Calculations on the reaction N-H* + WF6 → N-WF5* + HF on amorphous Si3N4 with 4.3 NH2 and 4.3 NH per 100 Å² of surface (surface cell area 1.16 nm², p = 10 Pa) with transition-state theory on r2SCAN+rVV10 (remark: this method missed its lab check on sticking probabilities; its edge-sharing tetrahedra may be unusually reactive; one patch of a glass that a learned potential made; the adsorbed molecule has a nearly broken bond; the saddle may be that of another motion; the slab has a lower form) yield an Arrhenius parameter E_a for the rate constant from the adsorbed state at 250 °C of 0.86 eV, a log10 of the pre-exponential factor for the reaction from the adsorbed state in s⁻¹ at 250 °C of 15.9 and a decadic logarithm of the rate coefficient in s⁻¹ for reaction out of the adsorbed state at 250 °C of 7.6.
With transition-state theory on r2SCAN+rVV10, we obtain for the reaction Ru(tmm)(CO)3 → Ru(tmm)(CO)2* + CO* (Ru(tmm)(CO)3 = tricarbonyl(trimethylenemethane)ruthenium) at a full inhibitor layer of thiophene (bound by thiophene → C4H4S*; 2.5 per nm²) on clean Ru(0001) surface (surface cell area 1.57 nm², p = 10 Pa) (remark: not checked against measurements; an unconfirmed saddle; with estimated vibrations) an Arrhenius parameter E_a for the rate constant from the adsorbed state at 250 °C of 0.50 eV, a log10 of the pre-exponential factor for the reaction from the adsorbed state in s⁻¹ at 250 °C of 12.5, a decadic logarithm of the rate coefficient in s⁻¹ for reaction out of the adsorbed state at 250 °C of 7.7, a log10(k_rev/s⁻¹) at 250 °C of -0.5 and a base-10 logarithm of the per-site forward rate in s⁻¹ at 250 °C, assuming no reverse reaction of 1.5.
Calculations on the reaction C2H3O2* + H2O → AcOH + OH* at a full inhibitor layer of acetic acid (bound by AcOH + OH* → C2H3O2* + H2O; 5.4 per nm²) on a-Al2O3 (7.2 OH/nm²) (surface cell area 1.11 nm², p = 10 Pa) with transition-state theory on r2SCAN+rVV10 (remark: this method missed its lab check on layers' densities and losses; a higher saddle may lie on the way; one patch of a glass that a learned potential made; the slab has a lower form; the top comes before the co-reactant splits; with estimated vibrations) yield an Arrhenius parameter E_a for the rate constant from the adsorbed state at 250 °C of 1.42 eV, a log10 of the pre-exponential factor for the reaction from the adsorbed state in s⁻¹ at 250 °C of 13.2, a decadic logarithm of the rate coefficient in s⁻¹ for reaction out of the adsorbed state at 250 °C of -0.5, a log10(k_rev/s⁻¹) at 250 °C of 12.5 and a log10 of the reaction probability per surface collision at 250 °C of -9.3.
Calculations on the reaction [C4H9S]* + Hf(MeCp)2Me(OMe) → Me* + [C4H9S]Hf(MeCp)2(OMe) (Hf(MeCp)2Me(OMe) = methoxo(methyl)bis(methylcyclopentadienyl)hafnium) at a full inhibitor layer of butanethiol (bound by BuSH + OH* → C4H9S* + H2O; 3.3 per nm²) on a-HfO2 (6.7 OH/nm²) (surface cell area 1.19 nm², p = 10 Pa) with transition-state theory on HSE06-D3(BJ)//r2SCAN+rVV10 (remark: not checked against measurements; one patch of a glass that a learned potential made; with estimated vibrations) yield an Arrhenius parameter E_a for the rate constant from the adsorbed state at 250 °C of 1.64 eV, a decadic logarithm of the rate coefficient in s⁻¹ for reaction out of the adsorbed state at 250 °C of -5.3, a log10(k_rev/s⁻¹) at 250 °C of 8.9 and a log10 of the reaction probability per surface collision at 250 °C of -14.7.
With transition-state theory on rev-vdW-DF2//r2SCAN+rVV10, we obtain for the reaction O-H* + SiMe3(OMe) → O-SiMe3* + MeOH (SiMe3(OMe) = methoxytrimethylsilane) on methylated a-SiO2 (SiOCH model) with 2.8 Si-CH3 and 1.4 OH per nm² (surface cell area 1.45 nm², p = 10 Pa) (remark: this method missed its lab check on sticking probabilities; one patch of a glass that a learned potential made; the slab may have a lower form) an Arrhenius parameter E_a for the rate constant from the adsorbed state at 250 °C of 1.35 eV, a decadic logarithm of the rate coefficient in s⁻¹ for reaction out of the adsorbed state at 250 °C of -1.3, a log10(k_rev/s⁻¹) at 250 °C of -1.4 and a log10 of the reaction probability per surface collision at 250 °C of -12.3.
With transition-state theory on optB88-vdW//r2SCAN+rVV10, we obtain for the reaction Hf(MeCp)2Me(OMe) → C14H19HfO* + H* (by C-H scission; Hf(MeCp)2Me(OMe) = methoxo(methyl)bis(methylcyclopentadienyl)hafnium) at a full inhibitor layer of (dimethylamino)trimethylsilane (bound by SiMe3(NMe2) → SiC5H14N* + ½ H2; 2.0 per nm²) on bare W(110) (1.48 nm² cell, gas at 10 Pa) (remark: not checked against measurements; from a constrained structure, not a true saddle; the inhibitors move aside, over an unknown barrier; the top may be a constrained point on the way into the layer; with estimated vibrations) an Arrhenius parameter E_a for the rate constant from the adsorbed state at 250 °C of 0.60 eV, a decadic logarithm of the rate coefficient in s⁻¹ for reaction out of the adsorbed state at 250 °C of 4.3, a log10(k_rev/s⁻¹) at 250 °C of 7.7 and a log10 of the reaction probability per surface collision at 250 °C of -10.6.
Calculations on the reaction [C2H2N3]* + Ru(tmm)(CO)3 → [C2H2N3]Ru(tmm)(CO)2* + CO (Ru(tmm)(CO)3 = tricarbonyl(trimethylenemethane)ruthenium) at a full inhibitor layer of 1,2,4-triazole (bound by triazole → C2H2N3* + ½ H2; 5.6 per nm²), less one molecule per cell, on bare (100) face of TiN (surface cell area 1.78 nm², p = 10 Pa) with transition-state theory on rev-vdW-DF2//r2SCAN+rVV10 (remark: not checked against measurements; its electronic state is in doubt; with estimated vibrations) yield an Arrhenius parameter E_a for the rate constant from the adsorbed state at 250 °C of 1.42 eV, a decadic logarithm of the rate coefficient in s⁻¹ for reaction out of the adsorbed state at 250 °C of -2.4, a log10(k_rev/s⁻¹) at 250 °C of 8.0 and a log10 of the reaction probability per surface collision at 250 °C of -14.2.